DFT results

At the r²SCAN+SOC level, Rh4Ni3PtGe4 in P-43m (at 6 GPa) shows a DOS near E_F (about ±0.4 eV) of 0.423 states/eV per atom.
According to MACE-MPA-0 (machine-learned potential), LiNi5 in P-62m, No. 189 has an incompressibility of 144 GPa.
At the LDA level, Ni5Pd in P4/mmm, No. 123 (no spin) shows a calculated E_gap of 0.0 eV.
At the MACE-MPA-0 (machine-learned potential) level, Y2BiO2 in I4/mmm shows a c44 of 16.71 GPa, a ν_H of 0.325, a longitudinal wave speed c_L in a polycrystal of 3.894 km/s, a speed of sound (shear waves, polycrystal) of 1.982 km/s and a Debye temperature from elastic wave velocities of 241.4 K. Experimentally, it has a Debye temperature of 256 K (polycrystal, calorimetric, nominal x = 1.6 sample, low-temperature fit, specific heat).
According to PBEsol+DMFT, Co2Fe3NiPt6 in Amm2, No. 38 has a calculated E_gap of 0.0 eV.
At the LDA level, BrFNa in I4/mmm, No. 139 (on the lattice of NaClF) shows a directionally averaged hole effective mass (harmonic mean) of 0.965 mₑ.
At the r²SCAN+D3(BJ) level, C4H10N4O2 in P-1, No. 2 (at 2 GPa) (remark: doubtful: the cell may not be fully relaxed) shows a directionally averaged hole effective mass (harmonic mean) of 7.149 mₑ.
At the LDA level, InYZn in C2/m, No. 12 shows a DOS near E_F (about ±0.2 eV) of 0.713 states/eV per atom.
At the r²SCAN+D3(BJ) level, Mo3S8Ta in Imm2, No. 44 (at 3 GPa) shows a DOS near E_F (about ±0.4 eV) of 0.243 states/eV per atom.
According to HSE06, Ag3AlGa2S6 in P31c, No. 159 (+0.8% uniaxial strain along [11-20]) has a calculated direct band gap of 2.267 eV.
At the PBEsol level, RbSc2TlSe4 in P-6m2 shows a calculated E_gap of 0.9 eV.
At the PBEsol level, Al4CuNi2 in I4/mmm, No. 139 shows a DOS near E_F (about ±0.2 eV) of 0.366 states/eV per atom, a c13 of 84.72 GPa and a c44 of 61.21 GPa.
At the LDA level, MgCu2Zn3O6 in P31m shows a DOS near E_F (about ±0.4 eV) of 0.583 states/eV per atom, a spin polarisation of the electronic states near the Fermi level of -35.37 % and a maximum atom-resolved spin moment of 0.547 μB.
According to HSE12, CoMgMnPt in P-42m, No. 111 (remark: doubtful: it includes the strain energy of another functional's geometry) has a configurational energy (F-43m ordering taken as zero) of 36.82 meV/atom.
At the r2SCAN level, B2GaO6Sc in R-3, No. 148 (on the lattice of LuScB2O6) shows an effective mass of electrons of 1.91 mₑ.
At the r2SCAN level, B2In2PSb3 in R3m, No. 160 shows an E_f of 0.3 eV/atom.
At the HSE06 level, Al5Co4Zr in P4/mmm, No. 123 shows a DOS near E_F (about ±0.2 eV) of 0.170 states/eV per atom.
According to TM, Al3Mo2 in I4/mmm, No. 139 (at 6 GPa) has a reflectivity at 589 nm of 57.35 %, a refractive index at a wavelength of 589 nm of 3.123, an optical constant k at λ = 589 nm of 3.505, a refractive index at a wavelength of 193 nm of 2.013 and an optical constant k at λ = 193 nm of 2.891.
According to MS-B86bl, AlCoIrMn in P4/nmm, No. 129 (+1.6% uniaxial strain along [001]) has a net spin moment of 1.1 μB/atom.
At the r2SCAN level, Cd3Mg2S4Se in Imm2 shows an E_f of -1.0 eV/atom.
According to PET-OMat-S (machine-learned potential), HNaSn in P21/m, No. 11 has a lowest zone-center optical phonon frequency (negative if imaginary) of 77.88 1/cm.
According to r2SCAN, Ga3Mn5 in I4/mcm, No. 140 has a volumetric mass density of 6.748 g/cm³, a mean NN distance of 2.534 Å, a lattice parameter along the a axis of 6.795 Å, a length of lattice vector c of 10.32 Å and an average first-shell bond length around the Ga site of 2.691 Å.
According to r2SCAN, BiScSe3 in P-1, No. 2 has a cell volume per atom of 28 Å3/atom.
According to PBEsol+DMFT, AgAu3Ni8 in P-6m2, No. 187 has a largest screened d-shell local moment in the paramagnetic phase of 0.488 μB, a largest instantaneous d-shell moment m_inst of 1.033 μB and a mass enhancement m*/m of 3.058.